compound & space group & system & method & remark & DOS within ~0.4 eV of E$_F$ [states/eV per atom] \\
\hline
NiAs-type ScTe & - & Mg-for-Sc substitution (Mg$_{Sc}$), with 5.56% magnesium & OFR2 & - & 0.777 \\
ζ-Fe2N-type W$_2$C & - & Mo-for-W substitution (Mo$_{W}$), 1-in-16 replacement & DFT (LDA) & - & 0.490 \\
tetragonal Sc$_6$InGa & P4/mmm & - & rMS-RPBEl & doubtful: the average over energy may be far from the value at the Fermi level itself, and can even change the other way & 1.365 \\
trigonal MgCuAs & P3m1 & neutral As vacancy defect (Vac$_{As}$) (next to 6 Cu and 1 Mg), 54-atom supercell & DFT-HSE06 & doubtful: the average over energy may be far from the value at the Fermi level itself, and can even change the other way & 0.097 \\
YRh2Pt & C2/m & neutral Pt vacancy (site 2 of 2), 36-atom cell & SG4 & - & 0.775 \\
Cr4Ga & I4/m & - & DFT-r2SCAN & doubtful: the average over energy may be far from the value at the Fermi level itself, and can even change the other way & 0.632 \\
Y2IrNi3Ga4 & P-4m2 & - & DFT-HSE06 & - & 0.472 \\
NbW2MoS8 & Pmm2 & neutral S vacancy (site 3 of 4), 24-atom cell & optB88-vdW & - & 0.195 \\